Calculated properties

Task: estimate the mBEEF result for Al₂CuPtRu₂ (100) [Cmmm] (film thickness 8.3 Å).
Answer: D(E) averaged from about 0.2 eV below to about 0.2 eV above EF 0.884 states/eV per atom

Task: estimate the vdW-DF2 result for GeIrLa (001) [P2₁3] (film thickness 12.9 Å).
Answer: D(E) averaged from about 0.2 eV below to about 0.2 eV above EF 0.557 states/eV per atom